Computed values

With r2SCAN-D4/SMD//B3LYP-D4, we obtain for the aqueous Ge(OH)₃-OGe(OH)₃ + HF reaction (Ge–O cleavage, GeO₂ cluster model) (associative pathway, 4 additional explicit waters, etchant concentration 1 mol/L) (remark: this method missed its lab check; the change with temperature is unreliable) a base-10 logarithm of the per-bond Eyring rate in s⁻¹ at 80 °C and an etchant concentration of 1 mol L⁻¹ of 7.7.